Calculated properties

Within r2SCAN+rVV10, 3-hexyne adsorbed on Si(100)-(2×1), with one Cl on each dimer atom (coverage 0.85 per nm², reacted: C6H10Cl (with Cl from the surface, on Si)) (remark: not checked against measurements; other products may be lower) is found to have a reactive adsorption energy E_ads vs. gas-phase adsorbate (more negative = stronger binding) of -0.51 eV.
hexafluorobutadiene adsorbed on amorphous SiO2 with 4.1 Si-CH3 per nm² (coverage 0.69 per nm², reacted: split into C5H3F5 (with CH3 from the surface, unbound) and F (on Si), 1 C-F bond opened and 1 C-C bond formed) was studied in ωB97M-V//r2SCAN+rVV10 (remark: not checked against measurements; one small patch, and a learned potential made the glass; other products may be lower), where its reactive adsorption energy E_ads vs. gas-phase adsorbate (more negative = stronger binding) equals -3.26 eV.